Computed values

As on Ga's site with added H near the interface of Al2O3 on As-terminated In0.5Ga0.5As(001) (5.5 Å into the In0.5Ga0.5As from interface 1, the upper As-terminated (001) face of In0.5Ga0.5As against Al2O3) was studied in r²SCAN (remark: one site in one model; the passivant doesn't stay bonded at the defect; not checked against measurements), where its H dissociation energy to an interstitial site 9.1 Å into In0.5Ga0.5As, EF at EV of In0.5Ga0.5As (positive if bound) equals 0.57 eV, its binding energy of H (positive for bound) referenced to the H interstitial 9.1 Å deep in In0.5Ga0.5As, EF at midgap of In0.5Ga0.5As equals 0.60 eV and its binding energy (positive if bound) relative to interstitial H 9.1 Å into the In0.5Ga0.5As, Fermi level at the CBM of In0.5Ga0.5As equals 0.60 eV.